compound  system  theory  remark  result
a-Al₂O₃ slab with 7.2 surface OH per nm²  reaction Mo(CO)6 → Mo(CO)5* + CO at a full inhibitor layer of hexafluoroacetylacetone (enol) (bound by Hhfac + OH* → C5HO2F6* + H2O; 2.7 per nm²), at a gas pressure of 10 Pa, in a 1.11 nm² simulation cell  transition-state theory on HSE06-D3(BJ)//r²SCAN+rVV10  not checked against measurements; from a constrained structure, not a true saddle; one patch of a glass that a learned potential made; the slab has a lower form; with estimated vibrations  log10 of the forward rate constant from the adsorbed state (s⁻¹) at 250 °C -63.3
TiN(100) (clean surface)  reaction [C2H6N]* + Mo(PhEt)2 → [C2H6N]Mo(PhEt)* + PhEt (Mo(PhEt)2 = bis(ethylbenzene)molybdenum) at a full inhibitor layer of bis(dimethylamino)dimethylsilane (bound by SiMe2(NMe2)2 → SiC4H12N* + C2H6N*; 1.1 per nm²), at a gas pressure of 10 Pa, in a 1.78 nm² simulation cell  transition-state theory on optB88-vdW//r²SCAN+rVV10  not checked against measurements; from a constrained structure, not a true saddle; the true top may be higher; with estimated vibrations  log10 of the forward rate constant from the adsorbed state (s⁻¹) at 250 °C -7.3
a-TiO₂ slab with 4.1 surface OH per nm²  reaction Hf(OtBu)4 → Hf(OtBu)3* + OtBu* (Hf(OtBu)4 = tetrakis(tert-butoxo)hafnium), at a gas pressure of 10 Pa, in a 1.46 nm² simulation cell  transition-state theory on HSE06-D3(BJ)//r²SCAN+rVV10  r2SCAN+rVV10 missed its lab check on sticking probabilities; crowded by its periodic images; one patch of a glass that a learned potential made  log10 of the forward rate constant from the adsorbed state (s⁻¹) at 250 °C 9.9
a-SiO₂ slab with 4.1 surface OH per nm²  reaction Mo(cht)(CO)3 → Mo(cht)(CO)2* + CO (Mo(cht)(CO)3 = tricarbonyl(cycloheptatriene)molybdenum) at a full inhibitor layer of acetic acid (bound by AcOH + OH* → C2H3O2* + H2O; 3.4 per nm²), at a gas pressure of 10 Pa, in a 1.45 nm² simulation cell  transition-state theory on HSE06-D3(BJ)//r²SCAN+rVV10  not checked against measurements; a spectator ligand has slipped on or left its metal; a structure isn't fully relaxed; from a constrained structure, not a true saddle; one patch of a glass that a learned potential made; the slab has a lower form; with estimated vibrations  log10 of the forward rate constant from the adsorbed state (s⁻¹) at 250 °C -9.1
hydroxylated (1̄11) surface of monoclinic ZrO₂, with 4.5 bridging OH groups per nm²  reaction O-H* + Ru(tmm)(CO)3 → O-Ru(CO)3(tmm·H)* (Ru(tmm)(CO)3 = tricarbonyl(trimethylenemethane)ruthenium) at a full inhibitor layer of butanal (bound by butanal + H* → C4H9O*; 3.0 per nm²), at a gas pressure of 10 Pa, in a 1.33 nm² simulation cell  transition-state theory on optB88-vdW//r²SCAN+rVV10  not checked against measurements; from a constrained structure, not a true saddle; the true top may be higher; with estimated vibrations  log10 of the forward rate constant from the adsorbed state (s⁻¹) at 250 °C -1.3
(1̄11) facet of monoclinic HfO₂ bearing 2.3 terminal and 2.3 bridging hydroxyl (OH) groups per square nanometer  reaction aniline → NHPh* + H* (by N-H scission), at a gas pressure of 10 Pa, in a 1.31 nm² simulation cell  transition-state theory on ωB97M-V//r²SCAN+rVV10  r2SCAN+rVV10 missed its lab check on sticking probabilities; the adsorbed and transition states count from slightly different forms of the surface; the reference surface relaxed to a lower form; the surface rearranged as it relaxed; with estimated vibrations  log10 of the forward rate constant from the adsorbed state (s⁻¹) at 250 °C 3.0
Cu2O(100) with 5.6 bridging OH per nm² (a model of copper's native oxide), carrying the product of O-H* + RuO4 → O-RuO3(OH)*  reaction RuO3(OH)* + H2 → RuHO2(OH)2*, at a gas pressure of 10 Pa, in a 1.43 nm² simulation cell  transition-state theory on HSE06-D3(BJ)//r²SCAN+rVV10  not checked against measurements; a spin crossing wasn't calculated; the precursor's own reaction is doubtful; with estimated vibrations  log10 of the forward rate constant from the adsorbed state (s⁻¹) at 250 °C -2.5
hydrogen-terminated silicon (110) surface with one H atom on each topmost Si  reaction Si-H* + SiCl4 → Si-SiCl3* + HCl, at a gas pressure of 10 Pa, in a 1.25 nm² simulation cell  transition-state theory on ωB97M-V//r²SCAN+rVV10  r2SCAN+rVV10 missed its lab check on sticking probabilities; with estimated vibrations  log10 of the forward rate constant from the adsorbed state (s⁻¹) at 250 °C -17.7
a-Si₃N₄ surface bearing 4.3 NH₂ groups and 4.3 NH groups per nm²  reaction N-[C2H6ClSi]* + HfCl4 → N-HfCl3* + [C2H6ClSi]Cl at a full inhibitor layer of dichlorodimethylsilane (bound by SiMe2Cl2 + H* → SiC2H6Cl* + HCl; 2.6 per nm²), at a gas pressure of 10 Pa, in a 1.16 nm² simulation cell  transition-state theory on HSE06-D3(BJ)//r²SCAN+rVV10  not checked against measurements; a higher saddle may lie on the way; its edge-sharing tetrahedra may be unusually reactive; one patch of a glass that a learned potential made; the slab has a lower form; with estimated vibrations  log10 of the forward rate constant from the adsorbed state (s⁻¹) at 250 °C -16.6
bare Mo(110)  reaction aniline → C6H6N* + H* (by C-H scission), 1.12 nm² cell, gas at 10 Pa  transition-state theory on rev-vdW-DF2//r²SCAN+rVV10  this method missed its lab check on sticking probabilities; with estimated vibrations  log10 of the forward rate constant from the adsorbed state (s⁻¹) at 250 °C 6.3
clean Pt(111) surface  reaction [C4H9S]* + Ru(tmm)(CO)3 → [C4H9S]Ru(tmm)(CO)2* + CO (Ru(tmm)(CO)3 = tricarbonyl(trimethylenemethane)ruthenium) at a full inhibitor layer of butanethiol (bound by BuSH → C4H9S* + ½ H2; 5.4 per nm²), less one molecule per cell,, at a gas pressure of 10 Pa, in a 1.67 nm² simulation cell  transition-state theory on optB88-vdW//r²SCAN+rVV10  not checked against measurements; from a constrained structure, not a true saddle; the true top may be higher; with estimated vibrations  log10 of the forward rate constant from the adsorbed state (s⁻¹) at 250 °C -11.2
bare Ru(0001)  reaction HfCp(NMe2)3 → Hf(C5H5)(NMe2)2* + NMe2* (HfCp(NMe2)3 = (cyclopentadienyl)tris(dimethylamido)hafnium) at a full inhibitor layer of butanethiol (bound by BuSH → C4H9S* + ½ H2; 5.7 per nm²), 1.57 nm² cell, gas at 10 Pa  transition-state theory on optB88-vdW//r²SCAN+rVV10  not checked against measurements; a surface atom is drawn up, over an unknown barrier; from a constrained structure, not a true saddle; the inhibitors move aside, over an unknown barrier; with estimated vibrations  log10 of the forward rate constant from the adsorbed state (s⁻¹) at 250 °C -70.1
clean Cu(111) surface  reaction [C5H4N]* + Hf(NEtMe)4 → NEtMe* + [C5H4N]Hf(NEtMe)3* (Hf(NEtMe)4 = tetrakis(ethylmethylamido)hafnium) at a full inhibitor layer of pyridine (bound by pyridine → C5H4N* + ½ H2; 4.7 per nm²), less one molecule per cell,, at a gas pressure of 10 Pa, in a 1.48 nm² simulation cell  transition-state theory on rev-vdW-DF2//r²SCAN+rVV10  not checked against measurements; a surface atom is drawn up, over an unknown barrier; from a constrained structure, not a true saddle; with estimated vibrations  log10 of the forward rate constant from the adsorbed state (s⁻¹) at 250 °C -14.7
bare W(110)  reaction Hf(NMe2)4 → Hf(NMe2)3* + NMe2* (Hf(NMe2)4 = tetrakis(dimethylamido)hafnium) at a full inhibitor layer of pyrrole (bound by pyrrole → C4H4N* + ½ H2; 4.7 per nm²), less one molecule per cell,, 1.48 nm² cell, gas at 10 Pa  transition-state theory on optB88-vdW//r²SCAN+rVV10  not checked against measurements; with estimated vibrations  log10 of the forward rate constant from the adsorbed state (s⁻¹) at 250 °C -11.0
amorphous WO₃ surface bearing 4.1 OH groups per square nanometer, a model of the native oxide on W metal  reaction MoCl5 → MoCl4* + Cl* at a full inhibitor layer of butylphosphonic acid (bound by BuPO3H2 + OH* → PC4H10O3* + H2O; 1.4 per nm²), at a gas pressure of 10 Pa, in a 1.46 nm² simulation cell  transition-state theory on rev-vdW-DF2//r²SCAN+rVV10  not checked against measurements; from a constrained structure, not a true saddle; one patch of a glass that a learned potential made; with estimated vibrations  log10 of the forward rate constant from the adsorbed state (s⁻¹) at 400 °C 10.6
clean Co(0001) surface  reaction Ru(EtCp)2 → Ru(EtCp)* + EtCp* (Ru(EtCp)2 = bis(ethylcyclopentadienyl)ruthenium) at a full inhibitor layer of aniline (bound by aniline → C6H6N* + ½ H2; 2.0 per nm²), at a gas pressure of 10 Pa, in a 1.47 nm² simulation cell  transition-state theory on rev-vdW-DF2//r²SCAN+rVV10  not checked against measurements; from a constrained structure, not a true saddle; the inhibitors move aside, over an unknown barrier; with estimated vibrations  log10 of the forward rate constant from the adsorbed state (s⁻¹) at 250 °C -6.4
a-Ta₂O₅ slab with 4.7 surface OH per nm²  reaction [C5H13O2Si]* + Ru(tmm)(CO)3 → [C5H13O2Si]Ru(tmm)(CO)2* + CO (Ru(tmm)(CO)3 = tricarbonyl(trimethylenemethane)ruthenium) at a full inhibitor layer of trimethoxy(propyl)silane (bound by Si(nPr)(OMe)3 + H* → SiC5H13O2* + CH4O; 1.6 per nm²), at a gas pressure of 10 Pa, in a 1.27 nm² simulation cell  transition-state theory on optB88-vdW//r²SCAN+rVV10  not checked against measurements; an unconfirmed saddle; one patch of a glass that a learned potential made; the slab has a lower form; with estimated vibrations  log10 of the forward rate constant from the adsorbed state (s⁻¹) at 250 °C -4.6